{"formula": "monoclinic Pr3Si2S8I", "sg": "C2/c", "xc": "hybrid DFT (HSE06)", "remark": "4f levels left out", "calculated min. direct gap [eV]": 3.55, "calculated fundamental gap including spin–orbit effects [eV]": 3.45, "calculated minimum direct band gap with spin-orbit coupling [eV]": 3.47}
{"formula": "trigonal KCrTeO6", "sg": "P312", "xc": "DFT (r2SCAN)", "calculated min. direct gap [eV]": 0.92, "calculated fundamental gap including spin–orbit effects [eV]": 0.86}
{"formula": "tetragonal TlICl", "sg": "I4/mmm", "xc": "hybrid DFT (HSE06)", "calculated min. direct gap [eV]": 2.59, "calculated fundamental gap including spin–orbit effects [eV]": 2.22, "calculated minimum direct band gap with spin-orbit coupling [eV]": 2.23}
{"formula": "trigonal CaMg2RuH8", "sg": "P-3m1", "xc": "DFT (r2SCAN)", "calculated min. direct gap [eV]": 3.57}